First-principles data

At the revPBE+D3(BJ) level, Pb4C3Ge (space group P-4m2) (-1.5% biaxial strain in the (001) plane) (remark: doubtful) shows a density of states within about 0.2 eV of the Fermi energy of 0.171 states/eV per atom and an E_strain of 2.508 meV per atom.

At the DFT-PBEsol level, IrAl2 (space group P4/mmm) (+1.5% uniaxial strain along [110]) shows a density of states within about 0.2 eV of the Fermi energy of 0.327 states/eV per atom, an average v_F of 8.338 10⁵ m/s, an E_strain of 1.221 meV per atom and a uniaxial stress (+ tensile, − compressive) of 1.597 GPa.

At the PW91 level, VTiCN (space group No. 123) (-1% uniaxial strain along [001]) shows a density of states within about 0.2 eV of the Fermi energy of 0.532 states/eV per atom and an average v_F of 4.909 10⁵ m/s.

At the DFT-PBE level, a two-dimensional crystal of TiGePTe2 (-2% biaxial strain in its plane) shows a density of states within about 0.2 eV of the Fermi energy of 0.493 states/eV per atom.

According to DFT-PBE, γ′-Fe4C has a density of states within about 0.2 eV of the Fermi energy of 1.057 states/eV per atom, a spin polarization near the Fermi level of -70.53 % and a largest local spin magnetic moment μ_spin of 3.029 μ_B.

According to DFT (LDA), TiAl3O6 (space group No. 146) has a density of states within about 0.2 eV of the Fermi energy of 0.532 states/eV per atom, a spin polarization near the Fermi level of 100 % and a largest local spin magnetic moment μ_spin of 1.000 μ_B.

According to DFT-PBE, hexagonal YPdAl (space group P-62m) (-3% biaxial strain in the (11-20) plane) has a density of states within about 0.2 eV of the Fermi energy of 0.696 states/eV per atom, an E_strain of 15.60 meV per atom and an average in-plane stress (tensile positive) of -4.199 GPa.

According to DFT-PBE, CaCuOSe (space group No. 47) (on the lattice of CaCuOS) (remark: doubtful) has a density of states within about 0.2 eV of the Fermi energy of 0.258 states/eV per atom.

At the WC level, ZrWN (space group No. 129) shows a density of states within about 0.2 eV of the Fermi energy of 0.897 states/eV per atom.

At the DFT-PBE level, La2Ag4InGa (space group No. 166) shows a density of states within about 0.2 eV of the Fermi energy of 0.377 states/eV per atom.

At the PBE+D3(BJ) level, ReMoS2Te2 (space group No. 156) (+0.8% biaxial strain in the (0001) plane) shows a density of states within about 0.2 eV of the Fermi energy of 0.445 states/eV per atom, an E_strain of 1.319 meV per atom and an average in-plane stress (tensile positive) of 1.317 GPa.

At the rev-vdW-DF2 level, PbSiGe2 (space group No. 25) (remark: doubtful) shows a density of states within about 0.2 eV of the Fermi energy of 0.105 states/eV per atom.